Computed values

Task: estimate the MACE-MPA-0 (machine-learned potential) result for tetragonal NpAu2Si2 in I4/mmm.
Answer: ΔE_f -0.21 eV/atom

Q: What does DFT-HSE06 give for H4MnBi3NS6 in R3?
A: The ΔE_f is -0.41 eV/atom.